Computed values

compound; space group; case; functional; result
trigonal W₅MoN₆; No. 156; -; r2SCAN+SOC; average DOS within approximately ±0.4 eV of the Fermi level 0.634 states/eV per atom
ZrTi3Zn8; P3m1; neutral Zn vacancy (site 1 of 4), 36-atom cell; PBEsol; "average DOS within approximately ±0.4 eV of the Fermi level 0.735 states/eV per atom; electron spin polarization in an energy window around E_F -6.28 %; total spin moment m_s of the cell 14.28 μB; maximum local spin moment 1.126 μB"
orthorhombic Ca₅InGa₂; No. 69; neutral native calcium interstitial (Caᵢ), 32-atom supercell; HSE06; average DOS within approximately ±0.4 eV of the Fermi level 0.509 states/eV per atom
triclinic TaWS₃Se; No. 1; bismuth at the tantalum position (Bi(Ta)) (next to 6 S), site fraction 1/4; BEEF-vdW; average DOS within approximately ±0.4 eV of the Fermi level 0.391 states/eV per atom